## gaseous ZrCp(OH), name: (cyclopentadienyl)(hydroxo)zirconium
binary-encounter-Bethe (BEB) theory on G0W0 levels//ωB97X-D3(BJ) results
remark: not checked against measurements
peak electron-impact TICS: 20.6 Å²
electron energy at the ionization cross section maximum: 68 eV

## gaseous InH(OH), name: hydrido(hydroxo)indium
binary-encounter-Bethe (BEB) theory on G0W0 levels//ωB97X-D3(BJ) results
remark: this method missed its lab check
peak electron-impact TICS: 7.12 Å²

## gaseous ZrEtCl3, name: trichloro(ethyl)zirconium
binary-encounter-Bethe (BEB) theory on G0W0 levels//ωB97X-D3(BJ) results
remark: not checked against measurements
peak electron-impact TICS: 20.5 Å²
electron energy at the ionization cross section maximum: 70 eV

## gaseous GaCpMe2, name: (cyclopentadienyl)dimethylgallium
binary-encounter-Bethe (BEB) theory on Hartree-Fock orbitals with an ωB97M-V threshold results
remark: this method missed its lab check
peak electron-impact TICS: 20.0 Å²

## gaseous ZrBr, name: zirconium monobromide
binary-encounter-Bethe (BEB) theory on G0W0 levels//ωB97X-D3(BJ) results
remark: not checked against measurements; a ground state's spin is unsure
peak electron-impact TICS: 11.8 Å²
electron energy at the ionization cross section maximum: 52 eV

## gaseous SiH2(nPr), name: dihydrido(propyl)silicon
binary-encounter-Bethe (BEB) theory on Hartree-Fock orbitals with an ωB97M-V threshold results
remark: this method missed its lab check
peak electron-impact TICS: 12.3 Å²

## gaseous GeH2(thf), name: dihydrido(tetrahydrofuran)germanium
binary-encounter-Bethe (BEB) theory on G0W0 levels//ωB97X-D3(BJ) results
remark: this method missed its lab check
peak electron-impact TICS: 17.5 Å²

## gaseous PH2(tBu), name: (tert-butyl)phosphine
binary-encounter-Bethe (BEB) theory on Hartree-Fock orbitals with an ωB97M-V threshold results
remark: this method missed its lab check
peak electron-impact TICS: 14.8 Å²

## gaseous MgF(NH2), name: amidofluoromagnesium
binary-encounter-Bethe (BEB) theory on G0W0 levels//ωB97X-D3(BJ) results
remark: this method missed its lab check
peak electron-impact TICS: 6.65 Å²

## gaseous Zn(OEt)2, name: diethoxozinc
binary-encounter-Bethe (BEB) theory on Hartree-Fock orbitals with an ωB97M-V threshold results
remark: this method missed its lab check
peak electron-impact TICS: 15.8 Å²

## gaseous In(OEt)3, name: triethoxoindium
binary-encounter-Bethe (BEB) theory on G0W0 levels//ωB97X-D3(BJ) results
remark: this method missed its lab check
peak electron-impact TICS: 27.4 Å²

## gaseous AsF3, name: arsenic trifluoride
binary-encounter-Bethe (BEB) theory on G0W0 levels//ωB97X-D3(BJ) results
remark: this method missed its lab check
peak electron-impact TICS: 6.44 Å²

## gaseous Mn(O2CH)2, name: bis(formato)manganese
binary-encounter-Bethe (BEB) theory on G0W0 levels//ωB97X-D3(BJ) results
remark: not checked against measurements
peak electron-impact TICS: 13.3 Å²
electron energy at the ionization cross section maximum: 98 eV

## gaseous ZnCl(OSiH3), name: chloro(siloxo)zinc
binary-encounter-Bethe (BEB) theory on G0W0 levels//ωB97X-D3(BJ) results
remark: this method missed its lab check
peak electron-impact TICS: 11.5 Å²

## gaseous S(O)H2, name: dihydridooxosulfur
binary-encounter-Bethe (BEB) theory on Hartree-Fock orbitals with an ωB97M-V threshold results
remark: this method missed its lab check
peak electron-impact TICS: 5.35 Å²

## gaseous Fe(C2Me2)(CO)4, name: (2-butyne)tetracarbonyliron
binary-encounter-Bethe (BEB) theory on G0W0 levels//ωB97X-D3(BJ) results
remark: not checked against measurements
peak electron-impact TICS: 26.3 Å²
electron energy at the ionization cross section maximum: 89 eV